crystal  symmetry  case  functional  remark  result
Ba6In5N  R-3c  (0001) surface, ending in half a plane of In over 3 Ba  r²SCAN  -  surface relaxation Δz of the outer In atoms (relative to the slab center, outward positive) -0.15 angstrom
ZnInGaO4  #160  Na substituting for Zn  DD-RSH-CAM  further charges may be stable  free-to-bound emission linewidth at room temperature (electron capture in charge state 0) 0.69 eV
(110)-oriented Sr4Bi3 surface  #220  top layer half a plane of Sr, then Bi  r2SCAN+rVV10  -  surface relaxation Δz of the outer Sr atoms (relative to the slab center, outward positive) -0.41 angstrom
(10-10)-oriented Ba3Fe2WO9 surface  #186  top layer BaO (out of Ba2FeWO2), then 2 O, BaFeWO (out of Ba2FeWO2) and 4 O  r2SCAN+U  -  E_surf 0.97 J m⁻²
Pd4S  #114  dilute limit of Si doping  r²SCAN  it replaces S; with a chemical potential of -1.09 eV for the replaced atom  ΔH_sol (elemental solute reference) -2.25 eV
alpha-SnS  #62  O substituting for S, under the most favorable growth conditions for the defect  r2SCAN+rVV10 with HSE06 band edges  -  formation energy in the 0 charge state with the Fermi level at the valence band maximum 0.73 eV; formation energy in the -1 charge state with the Fermi level at the valence band maximum 2.54 eV; formation energy in the -2 charge state with the Fermi level at the valence band maximum 3.69 eV
Ba3FeIr2O9  P63/mmc  (0001) surface, ending in Fe over 3 O and, on the other side, ending in 3 O over Ba  r²SCAN  -  mean specific surface energy 1.10 J m⁻²; average isotropic surface stress (positive = tensile) -0.8 N/m
GdV0.875Al0.125O3  Pnma  random alloy  r2SCAN+U  -  atomic volume 11.4 Å^3/atom
(01-1)-oriented C18H10N4O4Zn surface  #2  top layer H (out of OH), then H (out of ZnCH), C, C, H, half a plane of C, N, ZnC (out of ZnCH), C, O (out of OH) and N, from the bulk band edges  r2SCAN+rVV10  -  VBM depth below vacuum 5.81 eV
MgZnTe2  #122  Zn-on-Te antisite  DD-RSH-CAM  -  trap level Et − Ev (+2/+1) 1.48 eV; trap depth Ec − Et (+2/+1) 1.87 eV; trap level Et − Ev (+1/0) 1.60 eV; donor ionization energy (+1/0) 1.76 eV; acceptor ionization energy (0/-1) 2.37 eV; trap depth Ec − Et (0/-1) 0.98 eV
La2Sc2Sn2O  #139  -  r²SCAN  -  site-projected magnetic moment of La 0.19 Bohr magnetons; site-projected magnetic moment of Sc 0.14 Bohr magnetons; site-projected magnetic moment of Sn -0.04 Bohr magnetons
Ca2SiB2O7  P-421m  B vacancy  HSE  further charges may be stable  trap level Et − Ev (+3/+1) 0.22 eV; trap depth Ec − Et (+3/+1) 7.50 eV; trap level Et − Ev (+1/0) 1.36 eV; donor ionization energy (+1/0) 6.37 eV; acceptor ionization energy (0/-1) 2.13 eV; trap depth Ec − Et (0/-1) 5.59 eV
4H-SiC  P63mc  Sr on Si's site, site 2a at 0 0 0  r2SCAN with HSE06 band edges  further charges may be stable  number of singly occupied orbitals in the +2 charge state 4; number of singly occupied orbitals in the +1 charge state 3; number of singly occupied orbitals in the 0 charge state 2; number of singly occupied orbitals in the -1 charge state 1; number of singly occupied orbitals in the -2 charge state 0.00
Sr6YGa(BO3)6  R-3  (31-42) surface, ending in Sr (out of Sr3B3O4) over O, half a plane of O, half a plane of O, Sr2B3O4 (out of Sr3B3O4) and 2 O  r²SCAN  -  surface relaxation Δz of the outer Sr atoms (relative to the slab center, outward positive) -0.24 angstrom
(100)-oriented Y(NO3)3 surface  #14  top layer O, then O and N, from the bulk band edges  HSE  -  electron affinity χ 4.23 eV
Ruddlesden-Popper SrLa2Al2O7  -  O vacancy, Wyck. 2b, frac. coords. 0 0 0.5  HSE  further charges may be stable  trap level Et − Ev (+2/+1) 3.64 eV; trap depth Ec − Et (+2/+1) 0.74 eV; trap level Et − Ev (+1/0) 4.12 eV; donor ionization energy (+1/0) 0.26 eV
Au(SeO3)Cl  #2  -  r2SCAN+rVV10  -  distance to the convex hull 0.0 meV per atom; E_coh 3.30 eV/atom; mass density 5.67 g cm⁻³; formation energy per atom including spin-orbit coupling -0.580 eV/atom
GaN  -  O substituting for N adjacent to As substituting for N  HSE  shallow levels aren't counted  q_max (most positive stable charge) 2 e; lowest stable charge state 1 e
D8m W5Si3  -  dilute limit of Fe doping  r²SCAN  it replaces Si; with a chemical potential of -0.47 eV for the replaced atom  ΔH_sol (elemental solute reference) -0.08 eV
CdZnTe2  #8  Li substituting for Cd, 2a site at (0.24, 0, 0.91)  r2SCAN+rVV10 with HSE06 band edges  -  acceptor ionization energy (0/-1) 0.07 eV; trap depth Ec − Et (0/-1) 1.77 eV
YOF  Pnma  (101) surface, ending in F (out of YF) over Y (out of YF) and O  r²SCAN  -  E_surf 0.98 J m⁻²
double perovskite Sr2ScTaO6  #14  Zr substituting for Sc, under the most favorable growth conditions for the defect  r2SCAN with HSE06 band edges  further charges may be stable  formation energy in the +1 charge state with the Fermi level at the valence band maximum -4.38 eV
TiS2  #194  -  r2SCAN+rVV10  -  monolayer electron affinity χ 5.79 eV; geometric thickness of one layer (without vdW radii) 2.81 angstrom; monolayer strain on release from the crystal 0.0 %; center-to-center distance between adjacent layers in the bulk 6.30 angstrom; min. interlayer contact length 3.49 angstrom
(11-4)-oriented Zn4MnTe5 surface  #8  top layer Zn4MnTe5, then Zn4MnTe5, from the bulk band edges  r2SCAN+rVV10  -  VBM depth below vacuum 5.46 eV